DFT results

## ordered W₀.₅Mo₀.₅Te₂ (#187), Teᵢ (q = 0) defect, (0001) biaxial strain ε = -1.5%, 24-atom cell, relative to the pure elements
PBE results
remark: doubtful: it includes the strain energy of another functional's geometry
defect formation enthalpy ΔHf: 4.22 eV